Calculated properties

crystal & space group & system & method & remark & binding energy of interstitial iodine to the vacancy excluding ZPE (positive for attraction) [eV] & trapping energy of interstitial iodine at the vacancy (positive if trapping is favourable, including r2SCAN zero-point energy) [eV] \\
\hline
RhAl & Pm-3m & I bound to the Al vacancy, I adjacent to 8 Rh and 6 Al & RPBE on rescaled r2SCAN geometries & not checked against measurements; the small cell strains the interstitial, raising its energy & 6.77 & 6.78 \\